Computed values

Within HSE06, Sr₂CoSbN (space group P4/mmm, no. 123) is found to have a computed bandgap of 0.00 eV.
Within HSE06, CsSbO₃ (space group R3̄, no. 148) is found to have a computed bandgap of 4.38 eV.
the rubidium lead scandium chloride RbPbScCl₆ (space group P3̄1c, no. 163) was studied in HSE06, where its computed bandgap equals 5.03 eV.
intermetallic Ti₃Ru₂Zn (space group P4/mmm, no. 123) was studied in r2SCAN, where its computed bandgap equals 0.00 eV.
the barium bismuth iron oxide Ba₄Bi₃FeO₁₂ (space group Im3̄m, no. 229) was studied in HSE06, where its computed bandgap equals 0.00 eV.
intermetallic Y₃Ni₂Rh₄ (space group P1̄, no. 2) was studied in r2SCAN, where its computed bandgap equals 0.00 eV.
Within r2SCAN, the strontium ruthenium rhodium arsenide SrRuRhAs₂ (space group I4̄m2, no. 119) is found to have a computed bandgap of 0.00 eV.
the rubidium silver chloride RbAg₄Cl₇ (space group Immm, no. 71) was studied in HSE06, where its computed bandgap equals 0.00 eV.
Within r2SCAN+rVV10, CaCd5Cl12 (space group C2/m) is found to have a computed bandgap of 4.29 eV.
the strontium tin bismuth phosphide Sr₂SnBiP (space group P2₁/m, no. 11) was studied in r2SCAN+rVV10, where its computed bandgap equals 0.45 eV.
Within r2SCAN, L12 CoNi3 (space group Pm-3m) is found to have a computed bandgap of 0.00 eV.
intermetallic AgAu₅Zn₂ (space group Immm, no. 71) was studied in HSE06, where its computed bandgap equals 0.00 eV.
Within HSE06, intermetallic Sr₂MgBi₂ (space group Cmc2₁, no. 36) is found to have a computed bandgap of 1.01 eV.
Within r2SCAN, intermetallic Zn₃Ga₄ (space group R3̄, no. 148) is found to have a computed bandgap of 0.00 eV.
the thallium nickel technetium oxide TlNiTc₂O₈ (space group C2/m, no. 12) was studied in HSE06, where its computed bandgap equals 0.00 eV.
RuRhIn2 (space group Fm-3m) was studied in r2SCAN, where its computed bandgap equals 0.00 eV.
the yttrium scandium telluride YScTe₂ (space group R3̄m, no. 166) was studied in HSE06, where its computed bandgap equals 0.00 eV.
ordered Cs₁.₅Na₀.₅CuCl₃ (space group P3̄m1, no. 164) was studied in HSE06, where its computed bandgap equals 3.65 eV.
Within HSE06, copper antimony diselenide (space group Cm, no. 8) is found to have a computed bandgap of 0.14 eV. In the lab, CuSbSe2 (Pnma) shows a band gap of 1.09 eV.
intermetallic HfTi₂In (space group P4/mmm, no. 123) was studied in r2SCAN, where its computed bandgap equals 0.00 eV.
Sc3CBr3 (space group P21/m) was studied in HSE06, where its computed bandgap equals 0.00 eV.
Within HSE06, the lanthanum osmium bromide La₇OsBr₁₂ (space group R3̄, no. 148) is found to have a computed bandgap of 0.39 eV.
the potassium lithium protactinium chloride KLiPaCl₆ (space group P3̄1c, no. 163) was studied in HSE06, where its computed bandgap equals 3.47 eV.
Within GW (G0W0@r2SCAN), berlinite (AlPO4) (space group P3121) is found to have a computed bandgap of 9.70 eV. Measurements on AlPO4 (phase not stated) find an optical gap of 8.1 eV.